First-principles data

| Compound | Symmetry | Case | Functional | Lowest optical phonon at the zone centre (negative if imaginary) [cm⁻¹] |
|---|---|---|---|---|
| SrCaTiSnO6 | Pmm2 | - | r²SCAN | -99.56 |
| Ti2ScKO6 | I-42m, no. 121 | - | GGA-PBE | -198.7 |
| Si2GeSn | P3m1, no. 156 | ε_[1-100] = -1.5%, uniaxial | GFN1-xTB (tight binding) | 49.06 |
| NiSe | - | ultrathin sheet, biaxial strain ε_∥ = +4% | GGA-PBEsol | 40.75 |
| WTi | Cmmm, no. 65 | ε_[010] = +1.5%, uniaxial | GGA-PBE | 147.2 |
| SiGe | P3m1, no. 156 | +2% (0001) biaxial strain | Tersoff (force field) | 75.39 |
| TaSe2 | P6_3/mmc, no. 194 | in the TaS2 lattice | PBE+D3(BJ) | 43.01 |
| CsICl2 | R-3m, no. 166 | shear strain of +3% between the [0001] and [1-100] directions | GGA-PBEsol | 41.52 |
| hexagonal CdS | - | - | GGA-PBEsol | 41.76 |
| perovskite CaCsCl3 | - | +3% biaxial strain in (110), no Poisson relaxation | GGA-PBE | 26.40 |
| InS | - | ultrathin sheet, uniaxially strained by +4.5% along a shortest lattice vector | GGA-PBE | 41.24 |
| NbTa2C3 | I4/mmm, no. 139 | - | PET-OMAD-S (machine-learned potential) | 109.6 |